Compound & Symmetry & System & Theory & Remark & Lowest q = 0 optical phonon frequency ν_opt (minus sign if imaginary) [cm^-1] \\
\hline
Na3EuBi2S6 & C2/m & - & MACE-MPA-0 (machine-learned potential) & - & 40.83 \\
AlZr6N & R-3 & - & MACE-MPA-0 (machine-learned potential) & - & 64.18 \\
PtTa & Amm2 & at the lattice parameters of MoPt & MACE-MPA-0 (machine-learned potential) & - & 94.86 \\
NiTl2Br5 & I4mm & - & SevenNet-l3i5 (machine-learned potential) & doubtful: it relaxed to a cell whose proportions differ from the given one's by over 8% & 20.90 \\